{"formula": "Al₆CuRu₅", "sg": "#71", "xc": "DFT (r2SCAN)", "bulk modulus [GPa]": 204}
{"formula": "Cu₄Te₄Ti", "sg": "#215", "case": "temperature: 300", "xc": "hybrid DFT (HSE06)", "lattice thermal conductivity along the most conductive direction at 300 K from the Boltzmann transport equation with HSE06 [W/mK]": 3.37, "κL,avg (300 K, isotopically pure, BTE, HSE06) [W/mK]": 3.39, "fractional four-phonon scattering rate Γ4/Γ_tot of heat-carrying phonons at 300 K from the HSE06 Boltzmann transport equation (BTE) [%]": 13.4, "MFP below which phonons contribute 50% of κ_lat at 300 K (HSE06, BTE) [nm]": 86.4, "lattice thermal conductivity along the a axis at 300 K from the Boltzmann transport equation with HSE06 [W/mK]": 3.37, "b-axis lattice thermal conductivity at 300 K (HSE06, phonon BTE) [W/mK]": 3.37}
{"formula": "Ni₅Sc₆", "sg": "#71", "case": "(001) surface plane, without spin polarization", "xc": "DFT (r2SCAN)", "vacuum work function [eV]": 3.07}
{"formula": "CdF₆Sn", "sg": "#148", "xc": "DFT (r2SCAN)", "bulk modulus [GPa]": 17}
{"formula": "O₄RhSr₂", "sg": "#139", "case": "(001) surface plane", "xc": "DFT (r2SCAN)", "γ_surf [J/m2]": 0.76}
{"formula": "β-O₂Se", "xc": "hybrid DFT (HSE06)", "calculated smallest direct gap [eV]": 5.45, "bandgap calculated with spin–orbit coupling (SOC) [eV]": 5.17}
{"formula": "F₅MoTl₂", "sg": "#15", "case": "(100) surface plane", "xc": "r2SCAN+U", "γ_surf [J/m2]": 0.18}
{"formula": "AuK₃S₂", "sg": "#167", "case": "temperature: 30", "xc": "Boltzmann equation in r2SCAN", "directionally averaged lattice thermal conductivity κL at 30 K from the r2SCAN phonon BTE [W/mK]": 51.23, "worst-direction phonon thermal conductivity kph at 30 K (Boltzmann transport, r2SCAN) [W/mK]": 47.33, "max-to-min anisotropy ratio of the phonon thermal conductivity at 30 K from r²SCAN BTE calculations": 1.25, "average phonon broadening relative to mode frequency at 30 K from the BTE with the r2SCAN functional [%]": 0.09, "fraction of the phonon thermal conductivity carried by interband tunneling at 30 K (r2SCAN BTE) [%]": 0.03}
{"formula": "CuMnO₂", "sg": "#12", "xc": "DFT (r2SCAN)", "formation energy from the elements [eV atom⁻¹]": -1.52}
{"formula": "GaAlO3", "sg": "R-3", "xc": "DFT (r2SCAN)", "magnetic moment [μ_B/atom]": 0.00}
{"formula": "Al₂BaZn₃", "sg": "#63", "xc": "DFT (r2SCAN)", "r2SCAN resistivity of a square wire of width 8 nm at 300 K, including any spin-orbit correction [μΩ·cm]": 46.7, "r2SCAN Drude scattering time τ of electrons at 300 K, including any SOC correction [fs]": 10.8, "ρph(77 K) from Ziman's formula (r2SCAN, with any SOC correction) [μΩ·cm]": 6.56, "plasma energy ħω_p calculated with r2SCAN, including any SOC shift [eV]": 3.53, "d ln ρe-ph/dT at T = 300 K (r2SCAN, SOC-corrected where applicable) [% per K]": 0.358, "resistivity anisotropy ρ_max/ρ_min (r2SCAN, with any spin-orbit correction)": 1.56}
{"formula": "Ba₄S₁₀Zr₃", "sg": "#14", "xc": "r2SCAN+rVV10", "calculated density [g/cm^3]": 4.28, "decomposition energy ΔEd (compound minus competing phases) [meV/atom]": 0, "cohesive energy (E_coh) [eV atom⁻¹]": 5.57}